Within ωB97M-V/SMD//B3LYP-D4, the aqueous cleavage of the Ge-Ge bond of Ge(OH)-Ge at a corner of a ten-atom cage cut from germanium and capped with H, as on a (111) face (a cluster model of germanium) by water (3 further explicit waters, in pure water, an alternative to the lowest path found, direct path with no adduct) (remark: this method missed its lab check; rough, as a constrained structure stands in for a saddle; ωB97M-V's barriers for Ge and SiGe are far above those from measured etch rates) is found to have a Gibbs free energy barrier at 25 °C (largest rise from the reactants or any preceding minimum) of 141.2 kJ/mol.

Within HSE06 (partly with r2SCAN force constants) + T-matrix, Zr on Ga's site in beta-Ga2O3 (space group C2/m) (octahedral Ga site, charge +1) (remark: not checked against measurements; the defect's scattering is probably a little low; a charged defect's resonance can depend on the cell's size) is found to have a lowest resonant phonon-scattering frequency, sharp or broad, from the scattering phase shifts of 3.0 THz.

Within r²SCAN, a Zn atom (bonded to 4 O; 3.82 Å from the defect) at an O vacancy holding two H (charge 0; as two H on metals; the missing O was bonded to 1 Ga and 3 Zn; nearest metals Zn at 2.0 Å, Ga at 2.2 Å, Zn at 2.3 Å, Zn at 2.3 Å and Ga at 3.3 Å) in amorphous GaZnO_x (Ga/Zn = 1/2) (remark: such values missed their lab check; a learned potential made the glass) is found to have a nuclear quadrupole coupling constant C_Q of ⁶⁷Zn of -16.7 MHz and an EFG asymmetry parameter η of 0.49.

Within CCSD(T)//ωB97X-D3(BJ), the reaction WOF4(AsH3)(g) + e⁻ → WF4(AsH3)⁺(g) + O(g) + 2e⁻ (remark: not checked against measurements; some of this molecule's thresholds have a large triples correction) is found to have a thermochemical onset at 0 K of 15.01 eV.

Within HSE, a rhenium atom occupying an aluminum lattice site in wurtzite aluminium nitride (space group P63mc) (net spin 1 μB at charge +1 and 0 μB at charge 0) (remark: from an extrapolated curve; such barriers missed their lab check, and real ones can be far lower) is found to have a classical h⁺ capture barrier (CCD curve crossing, q_initial = 0) of 2.17 eV.

Au on Si's site next to Ga on Si's site in diamond cubic Si (space group Fd-3m) (charge -2, atom: Ga with 3 Si at 2.38 to 2.39 Å and 1 Au at 2.61 Å, part of the defect) was studied in PBEsol ΔSCF on r2SCAN geometries (remark: such values missed their lab check, which had only other elements; one k-point can split like atoms by about 0.3 eV; less sure, as charge may have moved towards the hole), where its Ga 2p core-level binding energy shift relative to substitutional Ga on the Si site in charge state -1 equals 0.19 eV.

An osmium atom occupying a hafnium lattice site in monoclinic hafnium(IV) oxide (space group P21/c) (charge -3, spin 1/2, about C1 symmetry, nucleus: O with 1 Os at 1.97 Å and 2 Hf at 1.98 to 2.10 Å, 1.97 Å from the atom with the most spin) was studied in HSE (remark: this charge is never the stable one), where its p contribution to the site's PAW-sphere spin magnetisation equals 0.040 electrons.

Within HSE06 ΔSCF on r2SCAN+rVV10 geometries, a surface O atom (bonded to 3 Zr, and to Si of the adsorbate; 0.6 Å below the adsorbate-free surface's top heavy atom) beside intact adsorbed Si2Cl6 on hydroxylated monoclinic ZrO2(-111), with 4.5 bridging OH per nm² (coverage 0.75 per nm²) (remark: its lab check passed, but had no case like this; partly dissociated, with a bond stretched by over 18%; a bond of the surface opens) is found to have an O 1s binding energy (referenced to the vacuum level of the adsorbate-free surface, calibrated to one measured line) of 535.57 eV and an oxygen 1s core-electron binding energy shift (ΔCEBE) from the same level in the substrate of 0.94 eV.

Within a mean-field microkinetic model on optB88-vdW//rev-vdW-DF2 (worse than guessing on published processes), thermal ALD of ZrSi2 on Si-terminated ZrSi2(021) (axes c < a < b) from Zr(CH3O)(MeCp)2(CH3), then SiH4, then H2 (doses: 10 Pa for 2 s then 100 Pa for 10 s then 100 Pa for 10 s, with 5 s purges) (remark: this model missed its lab check; the model has no sink for the precursor's carbon, so any that stays limits growth; saturation is unsure, as dense layers rebuild the surface; no growth of ZrSi2, with solid SiC favoured; that may be false, as this functional puts deposition too far uphill) is found to have a net growth per cycle of silicon at a deposition temperature of 400 °C of 0.0064 atoms/nm² and a net growth per cycle of zirconium at a deposition temperature of 400 °C of 0.00 atoms/nm².

Bromine in an interstitial position in titanium trialuminide (TiAl3) (space group I4/mmm) (most stable site, Br takes a site of Al and pushes that atom out, Br next to 6 Al and 3 Ti, host Al displaced off the lattice sites, Br taken from HBr with release of H2) was studied in r2SCAN+rVV10 on rescaled r2SCAN geometries (remark: not checked against measurements), where its dissolution energy neglecting zero-point vibrations equals 5.03 eV and its energy of solution corrected for zero-point vibrations using r2SCAN frequencies equals 5.03 eV.

A cobalt atom occupying a silicon lattice site in beta-carborundum (3C polytype, charge -1, spin 2, about D2d symmetry, nucleus: Si with 4 C at 1.85 to 1.90 Å, 3.07 Å from the atom with the most spin, mean of 4 alike) was studied in DD-PBE0 on HSE06 geometries (remark: the isotropic part lacks core polarization), where its ²⁹Si isotropic hyperfine coupling constant equals -5.20 MHz and its silicon-29 dipolar hyperfine coupling constant (A∥ − A_iso)/2 equals -0.75 MHz.

An O atom (neighbours Zn at 1.96 Å (which has 4 O), Zn at 1.98 Å (4 O), Zn at 2.06 Å (5 O), In at 2.23 Å (6 O)) in amorphous InZnO_x (In/Zn = 1/5) (defect-free, quenched sample 3, 1 eV broadening, energy scale calibrated to ZnO's measured peak) was studied in LAK with a full core hole on r2SCAN geometries (remark: not checked against measurements; a learned potential made the glass), where its O K-edge XAS peak cross-section (1st of 2 peaks) equals 0.88 Mb and its σ_peak (O K-edge, 2nd of 2 peaks) equals 1.04 Mb.

Within DD-RSH-CAM, a lithium atom occupying a magnesium lattice site in ordered Mg0.5Zn0.5O (space group Pmc21) (an ordered alloy) (remark: the host's gap may be too wide; this method missed its lab check) is found to have a (0/+1) thermodynamic transition level above the valence band edge of 1.58 eV, a (0/+1) thermodynamic transition level below the conduction band edge of 4.15 eV, a (−1/0) thermodynamic transition level above the valence band edge of 2.42 eV and a (−1/0) thermodynamic transition level below the conduction band edge of 3.31 eV.

Within GGA-PBEsol, F diffusion along the coincidence interface between Ir (111) and the Ta-terminated (0001) face of WC-type TaN (matched at 16:13 surface cells, rotated by 13.9°, TaN strained by 2.7% and 2.7%) (remark: the same calculation in r2SCAN missed its lab check; an idealized interface) is found to have a relative energy of substitutional F, referenced to the most stable F state there of 1.77 eV and an energy of the F interstitial relative to the lowest-energy F configuration there of 0.00 eV.

Within HSE, Fe migration by the interstitial mechanism in BN (space group F-43m) (path: the lowest for long-range travel, charge 0) (remark: a rival form or path lies close; not checked against measurements) is found to have a pressure derivative of the migration barrier, dE_m/dP of 1.1 Å^3, a minimum ∂Em/∂ε_biax over orientations, (001) plane, tensile strain positive of -103 meV/%, a maximum ∂Em/∂ε_biax over orientations, (001) plane, tensile strain positive of 32 meV/%, a minimum strain derivative of the migration barrier over orientations, uniaxial stress along [110] (tensile strain positive) of -231 meV/% and a max. dE_m/dε over orientations (uniaxial stress ∥ [110], tensile ε > 0) of 127 meV/%.

Within r²SCAN, Au segregated at the Σ3 (112)[1-10] symmetric tilt grain boundary in fcc Cu (substituting for Cu 1.1 Å from the boundary plane, one solute atom per 0.63 nm²) (remark: this method missed its lab check) is found to have an E_seg vs. substitutional solute in bulk Cu (E_seg < 0: segregation favored) of -0.04 eV.